{"compound": "thermal-mode ALD Ir on Ir(100) (precursor: IrF6, co-reactant: H2O)", "system": "doses: 10 Pa for 2 s then 100 Pa for 10 s, with 5 s purges", "method": "a mean-field microkinetic model on optB88-vdW//rev-vdW-DF2 (worse than guessing on published processes)", "remark": "this model missed its lab check; no growth of Ir, with solid IrO2 favoured; that may be false, as this functional puts deposition too far uphill", "net Ir atom uptake per ALD cycle at 100 °C [atoms/nm²]": 0.00, "net Ir atom uptake per ALD cycle at 200 °C [atoms/nm²]": 0.00}